Calculations on Sc2HfTiIr4 (Immm, No. 71) with r2SCAN meta-GGA yield a magnetization M of 0.0 μB/atom. With HSE06+D3, we obtain for Cs4TaAsS3 (P-1, No. 2) a magnetization M of 0.0 μB/atom. Calculations on Th6Pd16In7 (Fm-3m) with r2SCAN meta-GGA yield a magnetization M of 0.0 μB/atom. With r2SCAN meta-GGA, we obtain for Ti2NbMo2ReRu (Pnma) a magnetization M of 0.0 μB/atom. With r²SCAN+rVV10, we obtain for ZnBeSe2 (Pmn21, No. 31) a magnetization M of 0.0 μB/atom. Calculations on W4ReAlSi4 (P4/nmm) with r2SCAN meta-GGA yield a magnetization M of 0.0 μB/atom. Calculations on zirconium silicon selenide (ZrSiSe) (P4/nmm, No. 129) with r2SCAN meta-GGA yield a magnetization M of 0.0 μB/atom. Calculations on Ti17Ir18Si (P4/mmm, No. 123) with r2SCAN meta-GGA yield a magnetization M of 0.0 μB/atom.